initially bare Ag(111), after adsorbing 4.6 Cl per nm², 0.86 nm² cell
functional: r2SCAN+rVV10
remark: from a provisional projection
mean Cl-Ag ICOHP (added Cl bonded to 3 Ag, in an fcc hollow): -0.94 eV
mean Cl-Ag bond order ICOBI (added Cl bonded to 3 Ag, in an fcc hollow): 0.15